DFT results

r2SCAN+rVV10 run on In2S3 (space group Cc) finished: theoretical direct gap Eg^dir = 1.52 eV [experiment: In2S3 (β, I41/amd): smallest direct gap 2.03 eV (300 K, optical)]
r2SCAN+U run on CrV₆Sb₃O₂₄ (space group R3, No. 146) finished: m*_DOS (electrons) = 1.4 m0, effective density of states for electrons at T = 300 K = 4.4e+19 per cm³, energy difference from the first conduction band to the next with the same spin = 0.27 eV, E_CBM(opposite spin) − E_CBM = 0.07 eV, effective hole mass = 27 m0, hole density-of-states effective mass = 11 m0